rhombohedral BaTiO3 (space group R3m), Mg on Ti's site by r2SCAN with HSE06 band edges (remark: a further charge may be stable) -> maximum stable charge state 0.00 e, q_min (lowest stable charge state) -2 e
rhombohedral LiNbO3 (space group R3c), Br replacing O by HSE06 (remark: a further charge may be stable; a lower state may be missing; this method missed its lab check) -> maximum stable charge state 7 e, q_min (lowest stable charge state) -1 e
Al4AsSb3 (space group P-43m), W replacing Al, chemically ordered alloy by r2SCAN+rVV10 with HSE06 band edges -> maximum stable charge state 1 e, q_min (lowest stable charge state) 0.00 e
MgZn3Se4 (space group P-43m), interstitial Pd, an ordered alloy by HSE06 (remark: a lower state may be missing; a charge may not be stable; this method missed its lab check) -> maximum stable charge state 2 e
Al5O12Y3 garnet, Ba replacing Y by DD-RSH-CAM (remark: a lower state may be missing; a further charge may be stable; this method missed its lab check) -> maximum stable charge state 1 e, q_min (lowest stable charge state) -1 e
AlGaSb2 (space group P-4m2), Zr replacing Al, chemically ordered alloy by DD-RSH-CAM (remark: this method missed its lab check) -> maximum stable charge state 1 e, q_min (lowest stable charge state) 0.00 e
Ga7AlAs8 (space group F-43m), W on Al's site, an ordered alloy by r2SCAN with HSE06 band edges -> maximum stable charge state 1 e, q_min (lowest stable charge state) -1 e
zinc-blende AlP (space group F-43m), interstitial Pd by r2SCAN with HSE06 band edges (remark: a lower state may be missing; a further charge may be stable) -> maximum stable charge state 2 e, q_min (lowest stable charge state) 0.00 e
wurtzite CdS (space group P6_3mc), Br replacing S by HSE06 (remark: this method missed its lab check) -> maximum stable charge state 1 e, q_min (lowest stable charge state) 0.00 e
Al7BN8 (space group Cm), Ni on Al's site, an ordered alloy, on the 4b site with 4 N neighbours at a mean 1.90 Å by r2SCAN with HSE06 band edges (remark: a further charge may be stable; this method missed its lab check) -> maximum stable charge state 3 e
S3SeZn4 (space group P-43m), H replacing Se, chemically ordered alloy by HSE06 (remark: this method missed its lab check) -> maximum stable charge state 1 e, q_min (lowest stable charge state) -1 e
CdMg3Te4 (space group P-43m), vanadium replacing Cd, chemically ordered alloy by HSE06 (remark: this method missed its lab check) -> maximum stable charge state 1 e, q_min (lowest stable charge state) 0.00 e
MgO2Zn (space group Pmc2_1), Ba replacing Zn, chemically ordered alloy by DD-RSH-CAM (remark: a charge may not be stable; a further charge may be stable) -> maximum stable charge state 1 e
2H-MoTe2, N in an interstitial position by r2SCAN+rVV10 with HSE06 band edges (remark: a lower state may be missing) -> maximum stable charge state 1 e, q_min (lowest stable charge state) -1 e
GaAl3P4 (space group P-43m), Zr on Al's site, an ordered alloy by DD-RSH-CAM (remark: a further charge may be stable; this method missed its lab check) -> maximum stable charge state 1 e, q_min (lowest stable charge state) 0.00 e
InN, Au in an interstitial position by HSE06 (remark: a lower state may be missing; a further charge may be stable; this method missed its lab check) -> maximum stable charge state 1 e, q_min (lowest stable charge state) 0.00 e